When ordered ZnLuAl0.5Ga0.5SeTe3 (P1) is calculated with PBEsol+D3(BJ) (remark: doubtful: it includes the strain energy of another functional's geometry), the excess enthalpy over a mechanical mixture of P1 ZnLuAlSeTe3 and P1 ZnLuGaSeTe3 is -0.078 meV/atom.